(101) surface of α-cristobalite SiO₂ with 4.9 Q³ silanols/nm², band of the Hf-Cl stretch of Cl bonded to Hf (one mode per cell) at the reacting site after the step Zn-O-H* + HfCl4 → Zn-O-HfCl3* + HCl (earlier: ZnMe2 binds at O-H and loses Me as CH4, then H2O replaces the grafted group's Me with OH, releasing CH4), slab model with a cell area of 1.6 nm² by PBEsol (remark: not checked against measurements; the product may have lower forms; less sure, as it couples to atoms that were held; rough, from few k-points) → infrared band strength per cell, summed over the two in-plane axes 130 km/mol
clean Ir(111), band of the wag of CH2 bonded to C and Ir (mixed with the rock of CH3 bonded to C; one mode per cell) at the reacting site before the step Et* + H* → C2H6 (earlier: C2H6 dissociates at a bond to H), slab model with a cell area of 1.0 nm² by PBEsol (remark: not checked against measurements) → IR intensity per cell with the field normal to the surface 3.1 km/mol
bare Mo(110), band of the C-H stretch of CH bonded to two C and two Mo (the higher in wavenumber of 2 such; one mode per cell) at the reacting site after the step C5H5* → C5H4* + H* (earlier: Cp is adsorbed alone), 1.1 nm² cell by r²SCAN+rVV10 (remark: not checked against measurements; the product may have lower forms) → IR intensity per cell with the field normal to the surface 0.0 km/mol
amorphous InGaZnO₄ surface carrying 6.9 × 10¹⁴ OH/cm², band of the bend of OH bonded to Ga and In (one mode per cell) at the reacting site before the step O-H* + SiH3(NiPr2) → O-SiH3* + HNiPr2, slab model with a cell area of 1.2 nm² by r²SCAN+rVV10 (remark: not checked against measurements; one small patch, and a learned potential made the glass) → IR intensity per cell with the field normal to the surface 8.1 km/mol
clean Rh(111), band of the skeletal bend at N bonded to two C and two Rh (mixed with the rock of CH3 bonded to N; symmetric Rh-N stretch of N bonded to two C and two Rh; one mode per cell) at the reacting site after the step SiMe3(NMe2) → SiMe3* + NMe2*, slab model with a cell area of 1.0 nm² by rev-vdW-DF2 (remark: not checked against measurements; the product may have lower forms) → IR intensity per cell with the field normal to the surface 0.0 km/mol
adsorbate-free monoclinic HfO₂(-111), band of the antisymmetric C-H stretch of CH3 bonded to N (the 3rd highest in wavenumber of 3 such; 2 modes per cell) at the reacting site after the step SiMe2(NMe2)2 → SiMe2(NMe2)* + NMe2*, slab model with a cell area of 1.3 nm² by rev-vdW-DF2 (remark: not checked against measurements; the product may have lower forms) → IR intensity per cell with the field normal to the surface 30 km/mol
Si(110) covered with hydrogen except at the reacting site, band of the bend of SiH bonded to three Si (4 modes per cell) beside the reacting site before the step SiH2Cl2(g) → SiH2Cl* + Cl* (at two bonded surface atoms (bare Si and bare Si)), slab model with a cell area of 1.3 nm² by rev-vdW-DF2 (remark: not checked against measurements) → IR intensity per cell with the field normal to the surface 2.3 km/mol
bare Ru(0001), band of the rock of CH3 bonded to O (2 modes per cell) at the reacting site before the step OMe* → H2C=O* + H* (earlier: OMe is adsorbed alone), 1.0 nm² cell by PBEsol (remark: not checked against measurements) → IR intensity per cell with the field normal to the surface 0.0 km/mol
hydroxylated α-Al₂O₃(0001) (15.3 bridging OH/nm²), band of the O-H stretch of hydrogen-bonded OH bonded to two Al (the higher in wavenumber of 2 such; one mode per cell) at the reacting site before the step O-SiMe3* + ZnEt2 → O-ZnEt* + SiMe3Et (earlier: SiMe3(NMe2) binds at O-H and loses NMe2 as HNMe2), slab model with a cell area of 1.4 nm² by PBEsol (remark: not checked against measurements) → IR intensity per cell with the field normal to the surface 130 km/mol
clean W(110), band of the up-and-down vibration of H bonded to three W (mixed with the in-plane vibration of H bonded to three W; one mode per cell) at the reacting site after the step aniline → NHPh* + H* (aniline dissociates at a bond to H), slab model with a cell area of 1.1 nm² by r²SCAN+rVV10 (remark: not checked against measurements; the product may have lower forms) → IR intensity per cell with the field normal to the surface 0.8 km/mol
amorphous Si₃N₄ slab bearing 4.3 NH₂ and 4.3 NH per square nanometer of surface, band of the symmetric C-H stretch of CH3 bonded to Si (3 modes per cell) at the reacting site after the step N-H* + SiMe3(NMe2) → N-SiMe3* + HNMe2, slab model with a cell area of 1.2 nm² by r²SCAN+rVV10 (remark: not checked against measurements; one small patch, and a learned potential made the glass; the product may have lower forms) → IR intensity per cell with the field normal to the surface 4.7 km/mol